Calculated properties

MgZnO2 in #8, Li_Mg center, -2% equibiaxial strain parallel to (10-10), Li doping level 25% by GGA-PBE (remark: doubtful) -> net spin moment of the cell 0.383 μB, largest spin moment on one atom 0.079 μB
Mg2CdZnS4 in #166, Cl_S center (next to 3 Cd and 3 Mg), doped with 25% chlorine by HSE03 (remark: doubtful) -> net spin moment of the cell 0.105 μB, largest spin moment on one atom 0.045 μB
VCoSi in I-4m2, neutral Co vacancy, under -1% of biaxial strain in the (001) plane (on the ordered crystal's own axes), 24-atom cell by GGA-PBEsol (remark: doubtful: the moment doesn't fit the electron count, so bands are partly filled on this k-mesh) -> net spin moment of the cell 0.734 μB, largest spin moment on one atom 0.155 μB
SrB4S7 in Pmn21, As substituting for S (site 4 of 4), 3.57% As by GGA-PBE -> net spin moment of the cell 1 μB, largest spin moment on one atom 0.285 μB
GeSi2N4 in Pm, neutral N vacancy (site 5 of 8), 28-atom cell by MS2 (remark: doubtful: the moment doesn't fit the electron count, so bands are partly filled on this k-mesh) -> net spin moment of the cell 0.500 μB, largest spin moment on one atom 0.061 μB
In3Al2P5 in #44, v_Al^{0} center, calculated in a cell of 30 atoms by GGA-PBEsol (remark: doubtful) -> net spin moment of the cell 0.451 μB, largest spin moment on one atom 0.083 μB
NiO in R-3m, Fe substituting for Ni, 1 in 14 by GGA-PBEsol (remark: doubtful: the moment doesn't fit the electron count, so bands are partly filled on this k-mesh) -> net spin moment of the cell 2.365 μB, largest spin moment on one atom 3.500 μB
AlGa2N3 in #36, O_N center (next to 2 Al and 2 Ga), doped with 16.7% oxygen by HSEsol (remark: doubtful) -> net spin moment of the cell 0.197 μB, largest spin moment on one atom 0.035 μB
YSc4N5 in #12, C_N center (next to 6 Sc), substitution level 1/15 by RPBE (remark: doubtful) -> net spin moment of the cell 0.002 μB, largest spin moment on one atom 0.001 μB
Cu2ScGaO4 in #164, v_Cu^{0} center, calculated in a cell of 32 atoms by GGA-PBE (remark: doubtful) -> net spin moment of the cell 1.002 μB
ZrO2 in #137, P_O center, substitution level 1/16 by GGA-PBEsol -> net spin moment of the cell 1 μB, largest spin moment on one atom 0.255 μB
Li2TaNbO6 in #146, Mo_Nb center, substitution level 1/4 by GGA-PBE -> net spin moment of the cell 0.998 μB, largest spin moment on one atom 0.723 μB
InSb in P3m1, O substituting for Sb, 1 in 18 by GGA-PBEsol (remark: doubtful) -> net spin moment of the cell 0.198 μB, largest spin moment on one atom 0.010 μB
CdZnTe2 in #156, Tl_Cd center, substitution level 1/9 by GGA-PBEsol (remark: doubtful) -> net spin moment of the cell 0.498 μB, largest spin moment on one atom 0.085 μB
GeSi5C5Sn in R3, P substituting for Si (site 2 of 3), 1 in 10 by r²SCAN (remark: doubtful) -> net spin moment of the cell 0.125 μB, largest spin moment on one atom 0.027 μB
GeSnO4 in #14, v_Sn^{0} center, calculated in a cell of 36 atoms by GGA-PBE -> net spin moment of the cell 3.926 μB, largest spin moment on one atom 0.557 μB